Computed values

Calculations on the Hg_In defect (next to 1 As and 3 P) in InGaPAs (Cm) (1 in every 9 substituted) with DFT (PBE) yield a theoretical electronic gap between occupied and empty levels of 0.000 eV.

Calculations on the P_C defect (site 3 of 6) in HfSiC₂ (P3m1) (16.7% P doping) with HSE06 hybrid DFT yield a theoretical electronic gap between occupied and empty levels of 0.000 eV.

With AM05, we obtain for C substituting for Ge in Ge2Si5 (Imma) (25% C) a theoretical electronic gap between occupied and empty levels of 0.000 eV.

Calculations on Mn substituting for Zn in CdZnO2 (Cm) (under +3% of biaxial strain in the (10-10) plane (on the ordered crystal's own axes), 11.1% Mn) with PBEsol+U yield a theoretical electronic gap between occupied and empty levels of 0.000 eV.

With PBE0, we obtain for the V_Si× defect (site 2 of 2) in ordered Sn₀.₁₂₅Si₀.₃₇₅Ge₀.₅ (Pmm2) (supercell size: 32 atoms) a theoretical electronic gap between occupied and empty levels of 0.000 eV, a net spin magnetisation per cell of 0.000 μB and a largest on-site spin moment of 0.000 μB.

With PW91, we obtain for CdHg₂Te₃ (P2) a theoretical electronic gap between occupied and empty levels of 0.000 eV.

Calculations on the Br_S defect (site 3 of 3) in Hf₃Zr₂S₃Se₇ (P3m1) (1 in every 9 substituted) with r²SCAN+D3(BJ) (remark: doubtful: the moment doesn't fit the electron count, so bands are partly filled on this k-mesh) yield a theoretical electronic gap between occupied and empty levels of 0.000 eV.

Calculations on the Zn_Ga defect (site 3 of 3) in ordered Ga₀.₅Al₀.₅As (P3m1) (1 in every 9 substituted) with DFT (PBE) yield a theoretical electronic gap between occupied and empty levels of 0.000 eV.

Calculations on the Al_Ge defect in GeSb₂Te₄ (R3m) (1 in every 4 substituted) with SCAN yield a theoretical electronic gap between occupied and empty levels of 0.000 eV.

Calculations on the V_Nb× defect (site 4 of 4) in TaNb₂P₃ (Cm) (supercell size: 36 atoms) with PBE0 yield a theoretical electronic gap between occupied and empty levels of 0.000 eV.

With HSE06 hybrid DFT, we obtain for the V_S× defect (site 1 of 2) in Mo₂S₂SeTe (P3m1) (supercell size: 24 atoms) (remark: doubtful: the step to a band edge, which was taken from another method's bands, may not hold here) a theoretical electronic gap between occupied and empty levels of 0.000 eV.

Calculations on a neutral W vacancy in Li2SnWO6 (R3) (40-atom cell) with DFT (PBEsol) (remark: doubtful) yield a theoretical electronic gap between occupied and empty levels of 0.135 eV.